Computed values

We ran DFT-PBEsol on Sc₇GaN₈ (P4/mmm) and found that its elastic stiffness coefficient c44 is 163.4 GPa, its ν (Hill average) is 0.202, its polycrystalline longitudinal elastic wave velocity vl is 9.482 km/s, its transverse acoustic velocity vT in polycrystalline form is 5.797 km/s and its ΘD (elastic) is 857.8 K.
When BaInAlGe₂ (P3m1) is calculated with PET-OMAD-S (machine-learned potential), the elastic stiffness coefficient c44 is 16.86 GPa, the ν (Hill average) is 0.302, the polycrystalline longitudinal elastic wave velocity vl is 3.746 km/s, the transverse acoustic velocity vT in polycrystalline form is 1.994 km/s and the ΘD (elastic) is 223.5 K.
When ZrNbRuC (P6₃mc) is calculated with MACE-MPA-0 (machine-learned potential), the elastic stiffness coefficient c44 is 32.50 GPa, the ν (Hill average) is 0.367, the polycrystalline longitudinal elastic wave velocity vl is 5.698 km/s, the transverse acoustic velocity vT in polycrystalline form is 2.615 km/s and the ΘD (elastic) is 356.9 K.
When Cs₂Rb₂OBr₂ (I4/mmm) is calculated with DFT-PBEsol, the elastic stiffness coefficient c44 is 2.46 GPa and the ν (Hill average) is 0.313.
We ran MACE-MPA-0 (machine-learned potential) on Ta₂Ti₂CN₃ (P3m1) and found that its elastic stiffness coefficient c44 is 41.98 GPa, its ν (Hill average) is 0.344, its polycrystalline longitudinal elastic wave velocity vl is 6.581 km/s, its transverse acoustic velocity vT in polycrystalline form is 3.207 km/s and its ΘD (elastic) is 488.7 K.
When HfNb4 (R-3m) is calculated with PET-OMAD-S (machine-learned potential), the elastic stiffness coefficient c44 is 25.86 GPa, the ν (Hill average) is 0.440, the polycrystalline longitudinal elastic wave velocity vl is 3.916 km/s, the transverse acoustic velocity vT in polycrystalline form is 1.286 km/s and the ΘD (elastic) is 165.6 K.
When InB₂N₂P (I4̄m2) is calculated with DFT-PBEsol, the elastic stiffness coefficient c44 is 127.9 GPa, the ν (Hill average) is 0.242, the Vickers hardness (empirical model) is 17.78 GPa, the polycrystalline longitudinal elastic wave velocity vl is 8.255 km/s, the transverse acoustic velocity vT in polycrystalline form is 4.817 km/s and the ΘD (elastic) is 722.8 K.
We ran DFT-PBEsol on InAl₃Sb₂P₂ (P3m1) and found that its elastic stiffness coefficient c44 is 24.49 GPa, its ν (Hill average) is 0.287, its Vickers hardness (empirical model) is 4.637 GPa, its polycrystalline longitudinal elastic wave velocity vl is 5.053 km/s, its transverse acoustic velocity vT in polycrystalline form is 2.761 km/s and its ΘD (elastic) is 310.1 K.
When Hf₂TiSiC₄ (P3m1) is calculated with MACE-MPA-0+D3(BJ) (machine-learned potential) (remark: doubtful: it relaxed to a cell whose proportions differ from the given one's by over 8%), the elastic stiffness coefficient c44 is 45.73 GPa, the ν (Hill average) is 0.433, the polycrystalline longitudinal elastic wave velocity vl is 4.925 km/s, the transverse acoustic velocity vT in polycrystalline form is 1.692 km/s and the ΘD (elastic) is 241.7 K.
We ran MACE-MPA-0 (machine-learned potential) on NaCuGaBO4 (I-4) and found that its elastic stiffness coefficient c44 is 79.04 GPa, its ν (Hill average) is 0.302, its polycrystalline longitudinal elastic wave velocity vl is 6.372 km/s, its transverse acoustic velocity vT in polycrystalline form is 3.396 km/s and its ΘD (elastic) is 516.5 K.
We ran PET-OMat-S (machine-learned potential) on BeCd₃S₂Te₂ (R3m) and found that its elastic stiffness coefficient c44 is 14.29 GPa, its ν (Hill average) is 0.330, its polycrystalline longitudinal elastic wave velocity vl is 3.731 km/s, its transverse acoustic velocity vT in polycrystalline form is 1.880 km/s and its ΘD (elastic) is 207.6 K.
When NiAg₂In₄ (R3̄m) is calculated with SevenNet-0 (machine-learned potential), the elastic stiffness coefficient c44 is 24.28 GPa, the ν (Hill average) is 0.412, the polycrystalline longitudinal elastic wave velocity vl is 3.082 km/s, the transverse acoustic velocity vT in polycrystalline form is 1.194 km/s and the ΘD (elastic) is 143.3 K.
We ran MACE-MPA-0 (machine-learned potential) on TiTa2Ru5Al2 (P4/mmm) and found that its elastic stiffness coefficient c44 is 93.94 GPa, its ν (Hill average) is 0.304, its polycrystalline longitudinal elastic wave velocity vl is 5.726 km/s, its transverse acoustic velocity vT in polycrystalline form is 3.040 km/s and its ΘD (elastic) is 412.4 K.
We ran PET-OMat-S (machine-learned potential) on Y₂AuCu₃ (P4mm) and found that its elastic stiffness coefficient c44 is 16.18 GPa, its ν (Hill average) is 0.366, its polycrystalline longitudinal elastic wave velocity vl is 3.795 km/s, its transverse acoustic velocity vT in polycrystalline form is 1.744 km/s and its ΘD (elastic) is 220.6 K.
We ran PET-OMAD-S (machine-learned potential) on In₂Al₅As₆Bi (R3m) and found that its elastic stiffness coefficient c44 is 23.11 GPa, its ν (Hill average) is 0.307, its polycrystalline longitudinal elastic wave velocity vl is 4.399 km/s, its transverse acoustic velocity vT in polycrystalline form is 2.324 km/s and its ΘD (elastic) is 263.4 K.
We ran MACE-MPA-0 (machine-learned potential) on PtNiCoAl₃ (P4mm) and found that its elastic stiffness coefficient c44 is 101.1 GPa, its ν (Hill average) is 0.353, its polycrystalline longitudinal elastic wave velocity vl is 5.606 km/s, its transverse acoustic velocity vT in polycrystalline form is 2.675 km/s and its ΘD (elastic) is 383.8 K.
When Au₅InP (P4/mmm) is calculated with PET-OMat-S (machine-learned potential), the elastic stiffness coefficient c44 is 10.41 GPa, the ν (Hill average) is 0.450, the polycrystalline longitudinal elastic wave velocity vl is 2.876 km/s, the transverse acoustic velocity vT in polycrystalline form is 0.870 km/s and the ΘD (elastic) is 110.8 K.
When HfRuIrSi₂ (I4̄m2) is calculated with MACE-MPA-0 (machine-learned potential), the elastic stiffness coefficient c44 is 58.75 GPa, the ν (Hill average) is 0.342, the polycrystalline longitudinal elastic wave velocity vl is 5.492 km/s, the transverse acoustic velocity vT in polycrystalline form is 2.691 km/s and the ΘD (elastic) is 360.1 K.
When In₆AlAs₇ (R3m) is calculated with DFT-PBEsol, the elastic stiffness coefficient c44 is 24.39 GPa, the ν (Hill average) is 0.292, the Vickers hardness (empirical model) is 4.176 GPa, the polycrystalline longitudinal elastic wave velocity vl is 4.190 km/s, the transverse acoustic velocity vT in polycrystalline form is 2.269 km/s and the ΘD (elastic) is 250.1 K.
We ran DFT-HSE06 on NbRuAs (F4̄3m) and found that its elastic stiffness coefficient c44 is 93.63 GPa, its ν (Hill average) is 0.329, its polycrystalline longitudinal elastic wave velocity vl is 6.069 km/s, its transverse acoustic velocity vT in polycrystalline form is 3.066 km/s and its ΘD (elastic) is 397.3 K.
We ran SevenNet-0+D3(BJ) (machine-learned potential) on GaBiCl₆ (P312) and found that its elastic stiffness coefficient c44 is 2.23 GPa and its ν (Hill average) is 0.317.
We ran SevenNet-l3i5 (machine-learned potential) on Mg₂TaAlB₈ (P6/mmm) and found that its elastic stiffness coefficient c44 is 8.33 GPa, its ν (Hill average) is 0.332, its polycrystalline longitudinal elastic wave velocity vl is 6.681 km/s, its transverse acoustic velocity vT in polycrystalline form is 3.352 km/s and its ΘD (elastic) is 534.3 K.
When Y₃ScC₂S₂ (P3m1) is calculated with PET-OMat-S (machine-learned potential), the elastic stiffness coefficient c44 is 70.27 GPa, the ν (Hill average) is 0.226, the polycrystalline longitudinal elastic wave velocity vl is 6.712 km/s, the transverse acoustic velocity vT in polycrystalline form is 3.996 km/s and the ΘD (elastic) is 500.3 K.
When Cu₂STe (R3m) is calculated with PET-OMAD-S (machine-learned potential), the elastic stiffness coefficient c44 is 8.51 GPa, the ν (Hill average) is 0.449, the polycrystalline longitudinal elastic wave velocity vl is 3.816 km/s, the transverse acoustic velocity vT in polycrystalline form is 1.165 km/s and the ΘD (elastic) is 145.2 K.